Formula	Symmetry	experimental value	Functional	Remark	ΔE$_{f}$ [eV atom⁻¹]
C3Si5	R3m	-	WC	doubtful: it includes the strain energy of another functional's geometry	0.2
monoclinic Nb$_{2}$W$_{3}$C$_{2}$N$_{3}$	Pm	-	LDA	-	-0.8
trigonal Li$_{4}$CSe$_{6}$O	P31m	-	PBE	-	-0.4
orthorhombic SnGeO$_{4}$	Cmmm	-	MACE-MPA-0 (machine-learned potential)	-	-1.8
tetragonal BaFe$_{2}$SnO$_{6}$	P4/mmm	-	r2SCAN	doubtful: it includes the strain energy of another functional's geometry	-1.7
trigonal CdZn$_{3}$O$_{4}$	P3m1	-	PBE	-	-1.3
tetragonal Ca$_{2}$MnOsO$_{6}$	I4/m	-	PBE+U	-	-2.4
cubic SrCaRu$_{2}$O$_{6}$	Fm$\bar{3}$m	-	PBE	-	-1.7
CaHg2SnO5	P3m1	-	MS2	doubtful: it includes the strain energy of another functional's geometry	-1.1
rhombohedral CaHfH$_{6}$	R$\bar{3}$m	-	rSCAN	doubtful: it includes the strain energy of another functional's geometry	-0.4
monoclinic In$_{2}$Cu$_{3}$Sn$_{2}$	C2/m	-	AM05	doubtful	0.2
orthorhombic ReVMo2S8	#25	-	LDA	-	-1.1
monoclinic BiSbSe$_{3}$	C2	-	PBEsol+D3(BJ)	-	-0.2
tetragonal Pb$_{2}$AlNbO$_{6}$	P4/mmm	-	PBE	-	-2.1
anatase-type zirconium oxide	-	ZrO2 (phase not stated): formation enthalpy -258.2 kcal/mol (298 K)	SevenNet-0 (machine-learned potential)	-	-3.4
HfZr3O8	R-3m	-	PBE	-	-3.4
tetragonal Sr$_{2}$AsF	P4/mmm	-	PBEsol	-	-2.1
TlRbPb2I6	P4/mmm	-	PBEsol	-	-0.9
tetragonal BaSrZr$_{2}$O$_{6}$	P4/mmm	-	PBEsol	-	-3.4
orthorhombic Ag$_{2}$NiSn	Pmmn	-	PBE	doubtful: it includes the strain energy of another functional's geometry	0.1
tetragonal ZrNbN$_{2}$	P4/mmm	-	PBEsol	-	-1.5
rhombohedral ScAlO$_{3}$ (scandium aluminate)	R3m	-	PBEsol	-	-3.4
orthorhombic ZnIn$_{2}$Se$_{4}$ (zinc indium selenide)	Aem2	-	PBEsol	-	-0.6
MgZn3S4	R-3m	-	PBE	-	-0.7